compound & symmetry & functional & elastic constant C11 [GPa] & elastic constant C12 [GPa] & elastic constant C13 [GPa] & elastic constant C33 [GPa] & elastic constant C44 [GPa] & elastic constant C66 [GPa] \\
\hline
As₄Ca₂MnNi₃ & #115 & DFT (r2SCAN) & 149 & 60.3 & 74.1 & 155 & 51.1 & 33.6 \\